Calculated properties

Diffusion of interstitial S in Ti5Si3 (pentatitanium trisilicide) [#193] (S at the maximum of the energy profile for [001] diffusion, neighboring 3 Ti) was studied in DFT (r2SCAN), where its d_min(S-Ti) equals 2.24 Å, its distance from S to the nearest ideal Ti lattice site equals 1.86 Å and its sulfur hopping distance equals 2.56 Å.